According to r2SCAN with a full core hole, an O atom (neighbours Ga at 1.92 Å (which has 5 O), Zn at 1.97 Å (4 O), Zn at 2.06 Å (5 O), In at 2.18 Å (5 O)) in amorphous InGaZnO4 (defect-free, quenched sample 8, 1 eV broadening, energy scale calibrated to ZnO's measured peak) (remark: not checked against measurements; a learned potential made the glass) has an O K-edge XAS peak cross-section (1st of 3 peaks) of 1.22 Mb, a cross section at the 2nd of 3 maxima in the O K-edge NEXAFS of 0.56 Mb and an oxygen K-edge X-ray absorption cross section at peak 3 of 3 of 0.60 Mb.